{"compound": "monoclinic GeN4SiZn2", "space_group": "P2_1", "system": "+3% (001) biaxial strain, out-of-plane dimension fixed", "method": "DFT (PBEsol)", "remark": "doubtful", "direction-averaged hole mass mh (harmonic mean) [m_e]": 0.671}
{"compound": "cubic Cl3CsIRb3", "space_group": "Pm-3m", "system": "uniaxial [110] strain of -2%", "method": "DFT (LDA)", "direction-averaged hole mass mh (harmonic mean) [m_e]": 1.048, "strain energy per atom [meV/atom]": 0.639, "uniaxial stress (tension positive) [GPa]": -0.270}
{"compound": "rhombohedral GeSi", "space_group": "R-3m", "system": "under biaxial strain of -0.75% in the (0001) plane", "method": "PW91", "direction-averaged hole mass mh (harmonic mean) [m_e]": 0.091, "strain energy per atom [meV/atom]": 1.478, "mean biaxial stress (tension positive) [GPa]": -1.410}
{"compound": "monoclinic O2SSeSr2", "space_group": "Cc", "system": "under biaxial strain of +3% in the (001) plane", "method": "GLLB-SC", "remark": "doubtful", "direction-averaged hole mass mh (harmonic mean) [m_e]": 2.110}
{"compound": "cubic Al4As3Sb", "space_group": "P-43m", "method": "rSCAN", "direction-averaged hole mass mh (harmonic mean) [m_e]": 0.232, "GH [GPa]": 41.32, "aggregate Young's modulus Y (VRH) [GPa]": 103.5, "elastic stiffness constant C11 [GPa]": 107.7, "elastic stiffness constant C12 [GPa]": 50.50}
{"compound": "rutile-type calcium bromide", "system": "under 2 GPa pressure", "method": "DFT (PBE)", "direction-averaged hole mass mh (harmonic mean) [m_e]": 1.605}
{"compound": "tetragonal HfO6Pb2Zr", "space_group": "P4/mmm", "method": "DFT (PBEsol)", "remark": "doubtful", "direction-averaged hole mass mh (harmonic mean) [m_e]": 0.714}
{"compound": "zincblende aluminum antimonide", "method": "RPBE", "direction-averaged hole mass mh (harmonic mean) [m_e]": 0.186, "measured": "hole mass = 0.4 m_e"}
{"compound": "scandium chloride", "system": "two-dimensional crystal", "method": "LDA+U", "remark": "doubtful", "direction-averaged hole mass mh (harmonic mean) [m_e]": 0.736}
{"compound": "trigonal BrCl2K3", "space_group": "P-3m1", "system": "under biaxial strain of +2% in the (0001) plane", "method": "DFT (PBEsol)", "direction-averaged hole mass mh (harmonic mean) [m_e]": 1.248}
{"compound": "tetragonal O9Pb3Ti2Zr", "space_group": "P4mm", "system": "+1.5% (001) biaxial strain, out-of-plane dimension fixed", "method": "DFT (PBE)", "direction-averaged hole mass mh (harmonic mean) [m_e]": 0.662, "strain energy per atom [meV/atom]": 4.420, "mean biaxial stress (tension positive) [GPa]": 3.542}
{"compound": "SnGeSeTe", "space_group": "Pmc21", "method": "mBJ", "direction-averaged hole mass mh (harmonic mean) [m_e]": 0.356}